Computed values

rev-vdW-DF2//r²SCAN+rVV10 gives the reaction SiH3(g) + Cl* → SiH3Cl(g) (abstraction by a radical) at a surface Si atom on chlorine-terminated Si(001)-2×1 surface (2.36 nm² supercell) (remark: not checked against measurements) an adsorption energy before reaction (negative if bound) of -0.15 eV, a reaction energy (from the separated reactants to the separated products) of -0.50 eV, a reaction energy (from the separated reactants to the adsorbed products, before desorption) of -0.76 eV and a desorption energy of the gaseous product of 0.26 eV.